Task: estimate the r2SCAN+rVV10 result for the reaction Mo(MeCp)(CO)2(NO) → O* + C8H7MoNO2* (Mo(MeCp)(CO)2(NO) = dicarbonyl(methylcyclopentadienyl)(nitrosyl)molybdenum) at a full inhibitor layer of bis(dimethylamino)dimethylsilane (bound by SiMe2(NMe2)2 → SiC4H12N* + C2H6N*; 1.1 per nm²) on clean (100) surface of TiN (surface cell area 1.78 nm²) (remark: not checked against measurements).
Answer: reaction energy to the adsorbed products, relative to the separated reactants -3.01 eV

Q: What does r2SCAN+rVV10 give for the reaction [C2H6N]* + HfCpCl3 → Cl* + [C2H6N]Hf(C5H5)Cl2 (HfCpCl3 = trichloro(cyclopentadienyl)hafnium) at a full inhibitor layer of bis(dimethylamino)dimethylsilane (bound by SiMe2(NMe2)2 → SiC4H12N* + C2H6N*; 1.3 per nm²) on bare (110) face of tungsten (surface cell area 1.48 nm²) (remark: not checked against measurements)?
A: The reaction energy to the adsorbed products, relative to the separated reactants is -0.73 eV.

Task: estimate the optB88-vdW//rev-vdW-DF2 result for CH2CH_ads → CH2C_ads + H_ads on aluminum-terminated RuAl(100) (remark: not checked against measurements).
Answer: surface reaction energy ΔE, each adsorbate in its own cell 0.76 eV

Task: estimate the rev-vdW-DF2 result for the reaction NH2* → NH* + H* on Si-terminated NbSi2(10-12) (remark: not checked against measurements; the surface itself rearranges).
Answer: surface reaction energy ΔE, each adsorbate in its own cell -0.20 eV

Q: What does optB88-vdW//rev-vdW-DF2 give for the reaction Al(iPr-amd)Cl2* → AlCl2* + iPr-amd* on Al/Ni-terminated NiAl(110) (iPr-amd: N,N'-diisopropylacetamidinate) (remark: this method puts whole depositions too far uphill)?
A: The surface reaction energy ΔE, each adsorbate in its own cell is 0.24 eV.

Q: What does optB88-vdW//rev-vdW-DF2 give for Mo(PF)F2(ads) → MoF2(ads) + PF(ads) on Mo(110) (remark: this method puts whole depositions too far uphill)?
A: The surface reaction energy ΔE, each adsorbate in its own cell is -0.45 eV.

Q: What does r2SCAN+rVV10//rev-vdW-DF2 give for the reaction NH2NH* → NHNH* + H* on Ir(111) (remark: not checked against measurements)?
A: The surface reaction energy ΔE, each adsorbate in its own cell is 0.28 eV.

Task: estimate the r2SCAN+rVV10 result for the reaction [C6H5O]* + MoO2Cl2 → Cl* + [C6H5O]MoO2Cl at a full inhibitor layer of phenol (bound by phenol + OH* → C6H5O* + H2O; 3.6 per nm²) on amorphous Al2O3 with 7.2 OH per nm² (1.11 nm² cell) (remark: not checked against measurements; one patch of a glass that a learned potential made; the slab has a lower form).
Answer: reaction energy to the fully separated products, referenced to the separated reactants 0.62 eV